DFT results

Sc5ZrAl6 in Immm by r2SCAN -> CIELAB lightness L* 82, color coordinate a* -1, b* value 3, CIELAB chroma C* 3
Ni8Sn2Sb in Immm by r2SCAN -> CIELAB lightness L* 80, color coordinate a* 1, b* value 13, CIELAB chroma C* 13
AuSn2Te in R-3m by r2SCAN+rVV10 -> CIELAB lightness L* 91, color coordinate a* -2, b* value 1, CIELAB chroma C* 2
YPd6Sn4 in P-6m2 by r2SCAN -> CIELAB lightness L* 78, color coordinate a* -4, b* value 7, CIELAB chroma C* 8
Pd3Zn2Al in P-3m1 by r2SCAN -> CIELAB lightness L* 81, color coordinate a* 8, b* value 21, CIELAB chroma C* 22
Ti8AlC4 in I4/m by r2SCAN -> CIELAB lightness L* 73, color coordinate a* -1, b* value 3, CIELAB chroma C* 3
YRh2Ir3 in P6/mmm by r2SCAN -> CIELAB lightness L* 85, color coordinate a* -2, b* value 5, CIELAB chroma C* 5
Co7NiSi16 in Fm-3m by r2SCAN -> CIELAB lightness L* 59, color coordinate a* -1, b* value -13, CIELAB chroma C* 13
RhZn5 in Cmmm by r2SCAN -> CIELAB lightness L* 77, color coordinate a* 2, b* value 0.00, CIELAB chroma C* 2
La3Mn2N6 in I4/mmm by r2SCAN -> CIELAB lightness L* 64, color coordinate a* -1, b* value 0.00, CIELAB chroma C* 1
BaPdAu in P-6m2 by r2SCAN -> CIELAB lightness L* 68, color coordinate a* 0.00, b* value -5, CIELAB chroma C* 5
Ba2Au4Ga3Sb in P-4m2 by r2SCAN -> CIELAB lightness L* 83, color coordinate a* -1, b* value 3, CIELAB chroma C* 3
Sr2Rh4Sn3Ge in P-4m2 by r2SCAN -> CIELAB lightness L* 79, color coordinate a* 0.00, b* value 7, CIELAB chroma C* 7
HfTiMnRu in F-43m by r2SCAN -> CIELAB lightness L* 77, color coordinate a* -1, b* value 0.00, CIELAB chroma C* 1
Hf6O in P-31m by r2SCAN -> CIELAB lightness L* 78, color coordinate a* -3, b* value 0.00, CIELAB chroma C* 3
Ca3Pd2Si4 in C2/m by r2SCAN -> CIELAB lightness L* 72, color coordinate a* 2, b* value -2, CIELAB chroma C* 3
Mg4PdGa in C2/c by r2SCAN -> CIELAB lightness L* 88, color coordinate a* 1, b* value 0.00, CIELAB chroma C* 1
PtSe in R-3m by r2SCAN+rVV10 -> CIELAB lightness L* 80, color coordinate a* -4, b* value -5, CIELAB chroma C* 6
Mg3In4Sn in C2/m by r2SCAN -> CIELAB lightness L* 92, color coordinate a* 1, b* value 3, CIELAB chroma C* 4
TiAuGa in P63/mmc by r2SCAN -> CIELAB lightness L* 77, color coordinate a* 0.00, b* value 3, CIELAB chroma C* 3
Ca2NiPtZn in Imm2 by r2SCAN -> CIELAB lightness L* 76, color coordinate a* 0.00, b* value 7, CIELAB chroma C* 7
InGa9Sn2 in P4/mmm by r2SCAN -> CIELAB lightness L* 96, color coordinate a* 0.00, b* value 1, CIELAB chroma C* 1
BiIrTe in P21/c by r2SCAN+rVV10 -> CIELAB lightness L* 76, color coordinate a* 0.00, b* value -1, CIELAB chroma C* 1
Ho2Mo2C3 in C2/m by r2SCAN -> CIELAB lightness L* 73, color coordinate a* -1, b* value 9, CIELAB chroma C* 9